reaction Rh(EtCp)(cod)* → Rh(cyclo[CH2CH2CHCHCH2CHCHCH])(EtCp)* + H* on Rh(211) precovered with 7.9 O per nm², 1.78 nm² cell, cod: 1,5-cyclooctadiene
functional: RPBE//rev-vdW-DF2
remark: the layer rearranges into a higher form than its reference, and a lower one may exist; it binds differently on the clean surface
energy of the transition state less that on the clean surface, both relative to the gas: 2.01 eV